## La4CoTe2 [I4/mmm], (100) surface, 12.1 Å film
HSE06 hybrid DFT results
E$_{vac}$ − E$_{F}$: 2.51 eV

## CaAl$_{2}$S$_{2}$Se$_{2}$ [Cccm], neutral selenium vacancy (V$_{Se}$), 56-atom supercell, elemental reference states
r2SCAN+rVV10 results
energy of formation: 3.67 eV

## Fr2Se [Fm-3m]
DFT (PBEsol) results
computed minimum direct band gap: 1.970 eV

## LiCdInSe3 [Cm]
DFT (PBEsol) results
reciprocal of the direction-averaged inverse hole effective mass: 0.364 m_0
Voigt–Reuss–Hill shear modulus: 13.55 GPa
E$_{VRH}$: 36.23 GPa
ν$_{VRH}$: 0.337
longitudinal wave speed c$_{L}$ in a polycrystal: 3.349 km s⁻¹